Calculated properties

- W3Mo2Ni (Amm2, No. 38): EAM (force field) (remark: without LO-TO splitting) top zone-centre optical mode 252 cm^-1
- AgH3NBr(010) slab (P21/m, No. 11), 14.8 Å film: rev-vdW-DF2 calculated band gap 2.39 eV
- MoRh6Ga (P4/mmm, No. 123): HSE06 elastic stiffness constant C33 442.7 GPa, elastic stiffness constant C44 198.5 GPa, isotropic Poisson ratio (VRH) 0.271, polycrystalline longitudinal elastic wave velocity v_l 6.332 km s⁻¹, polycrystalline shear wave velocity 3.551 km s⁻¹, Debye temperature derived from elastic moduli 491.9 K
- zircon-type GdVO4: PBE0 maximum local spin moment 6.884 μ_B